Q: What does HSE06 give for carbon at an interstitial site in zincblende gallium(III) arsenide (F4̄3m, #216) (charge +1, spin 1/2, about C2v symmetry, nucleus: As with 4 Ga at 2.36 to 2.48 Å, 3.53 Å from the atom with the most spin, mean of 2 alike) (remark: the isotropic part lacks core polarization; in a test radical the isotropic part was over 25% off the all-electron value)?
A: The arsenic-75 hyperfine tensor eigenvalue with the smallest absolute value is 27.4 MHz, the ⁷⁵As hyperfine principal component A_2 (ordered by magnitude) is 27.5 MHz and the arsenic-75 hyperfine tensor eigenvalue with the largest absolute value is 57.5 MHz.